Simulation summary

At the rev-vdW-DF2//r2SCAN+rVV10 level, the etch step *GaCl + *N + HF(g) + HF(g) → *GaCl-F + *N-H + HF(g), where F is shared with Ga and Ga (HF splitting its H-F bond over GaCl and N, with a second HF as the proton's relay) on GaN(0001), with three Cl for every four top Ga atoms (at a site where one N atom starts bonded to Ga at 1.93, Ga at 1.94, Ga at 1.95, Ga at 1.98 Å, 1.05 nm² cell) (remark: not checked against measurements; a higher saddle may lie on the way; other bonds change too; the polar slab has an unscreened field; the product isn't quite the equation's; the saddle covers only a later part of the step; the saddle covers only part of the step) shows an activation energy of the reverse reaction, measured from an intermediate of 0.72 eV.

At the LAK on r2SCAN geometries level, an O atom (bonded to 1 Ga and 2 Zn; 3.97 Å from the defect) at interstitial H (charge +1; as a hydroxyl; nearest metals Zn at 2.4 Å, Ga at 2.4 Å, Zn at 2.4 Å, Ga at 2.6 Å and Zn at 3.0 Å) in Ga-Zn-O in the amorphous phase (Ga:Zn at. ratio 1:1) (remark: such values missed their lab check; a learned potential made the glass) shows a ¹⁷O quadrupolar coupling constant C_Q of 4.67 MHz.

According to r2SCAN-D4/SMD//B3LYP-D4, Si–N bond cleavage in SiF3-N(CH3)2 (a cluster model of SiCN) by F⁻ in aqueous solution (associative attack at 1 molar etchant, with 3 more water molecules included explicitly) (remark: this method missed its lab check; in ωB97M-V/SMD it lies below a neighboring minimum, so is no barrier from that side) has a Gibbs free energy of the first transition state (Si-F bond formation) relative to the separated reactants at 25 °C of 32.8 kJ mol⁻¹, a G(TS2) − ΣG(isolated reactants) for the Si–O bond-forming step at 25 °C of 6.9 kJ mol⁻¹ and a Gibbs free energy of TS3 (3 H transfers) relative to the separated reactants at 25 °C of -4.8 kJ mol⁻¹.

At the rev-vdW-DF2 level, H adatom on Ir(111) precovered with 3.7 N atoms per nm² (supercell area of 1.61 nm²) (remark: this method missed its lab check on clean surfaces; the clean surface's cell may differ in width) shows a ΔΔE_ads vs. clean surface (positive = weaker binding) of 0.02 eV.

According to HSE06 on r2SCAN geometries, an In atom (bonded to 6 O; 3.37 Å from the defect) at interstitial H (charge -1; as a hydroxyl; nearest metals Zn at 2.3 Å, Zn at 2.4 Å, Ga at 2.7 Å, Zn at 2.9 Å and Ga at 3.0 Å) in amorphous InGaZnO_x (In/Ga/Zn molar ratio 2/1/3) (remark: such values missed their lab check, which had only other elements; a learned potential made the glass; it may ionize in a larger cell; metals trap two of the electrons, and in HSE06 such forms are almost never as stable as charge +1) has a ¹¹⁵In quadrupolar coupling constant C_Q of -218 MHz.

At the hybrid DFT (HSE06) level, a Si dangling bond (backed by two Si and one O) near the interface of HfSiO4 on Si(001) (0.7 Å into the Si from interface 1, the upper (001) face of Si against HfSiO4, total charge 0, reaction: Si• + H2 → Si-H + H) (remark: one path at one site in one model; this method missed its lab check) shows a reaction energy referenced to isolated reactants, with the products fully separated of 0.99 eV.

According to DFT (r2SCAN), a Ga atom (bonded to 4 O; 2.68 Å from the defect) at interstitial H (charge -1; as a hydroxyl; nearest metals Zn at 2.3 Å, Zn at 2.4 Å, In at 2.6 Å, Ga at 2.6 Å and Ga at 2.7 Å) in amorphous InGaZnO_x (In/Ga/Zn molar ratio 2/3/1) (remark: not checked against measurements; a learned potential made the glass; metals trap two of the electrons, and in HSE06 such forms are almost never as stable as charge +1; includes a lasting rearrangement of the glass; without the cell's charged background, about 0.2 eV higher per unit of positive charge; with the core hole its sign may differ) has an initial-state Ga 1s core-level binding energy shift relative to the Ga average in the defect-free film of 0.08 eV and an initial-state gallium 1s core-electron binding energy minus that of the same atom without the defect of 0.36 eV.

According to PBE0-D4//rev-vdW-DF2, gaseous Ag3(C5HF6N2)3 in the saturated vapor over solid Ag3(C5HF6N2)3 (C5HF6N2 has SMILES FC(F)(F)c1cc(C(F)(F)F)[n-]n1) (ordered representation of a disordered molecular crystal, in space group P-1, primitive cell containing 2 formula units) (remark: the same calculation in rev-vdW-DF2 missed its lab check on differences between like compounds; melting and decomposition are ignored; this method overstates metal-organics' vapor pressures, on average over tenfold; a very soft mode may overstate the entropy and pressure) has an equilibrium mole fraction at the temperature corresponding to a vapor pressure of 1 mmHg of 1.

According to DFT (r2SCAN), an O atom (bonded to 3 In and 1 Zn; 3.28 Å from the defect) at an O vacancy holding one H (charge +1; as H on metal; the missing O was bonded to 3 In and 1 Zn; nearest metals Zn at 2.0 Å, In at 2.3 Å, In at 2.4 Å, In at 2.8 Å and In at 2.8 Å) in amorphous InGaZnO_x (In/Ga/Zn molar ratio 5/1/6) (remark: not checked against measurements; a learned potential made the glass; without the cell's charged background, about 0.2 eV higher per unit of positive charge; with the core hole its sign may differ) has an initial-state O 1s core-level binding energy shift relative to the O average in the defect-free film of 0.41 eV and an initial-state oxygen 1s core-electron binding energy minus that of the same atom without the defect of -0.05 eV.

According to r2SCAN with semicore states, an O atom (bonded to 4 In at 2.14 to 2.41 Å) in In2O3 (amorphous) (quenched, defect-free, sample ID 6) (remark: such values missed their lab check; a learned potential made the glass) has a ¹⁷O quadrupolar coupling constant C_Q of -3.86 MHz.

At the DFT (r2SCAN) level, a single layer of NbOI2-type NbOI2 (ε_biaxial = +4%, optimised from a polar initial guess) (remark: not checked against measurements) shows a valence band edge referenced to the upper vacuum level of -5.481 eV and a CBM energy referenced to the top-surface vacuum level of -4.070 eV.

At the r2SCAN+rVV10 level, a gain peak (mostly the symmetric N-H stretch of hydrogen-bonded NH2 bonded to Si) in the infrared difference spectrum (after less before, reacting groups only, field normal to the surface, 20 cm-1 line width) of the step N-H* + Si(nPr)(OMe)3 → N-Si(nPr)(OMe)2* + MeOH on β-Si3N4(0001) covered with NH2 (6.0 nm⁻²) and NH (6.0 nm⁻²) (1.5 nm² surface cell) (remark: not checked against measurements; the product may have lower forms) shows an IR band strength gained per cell, quoted for a single line with the same peak height of 17 km/mol.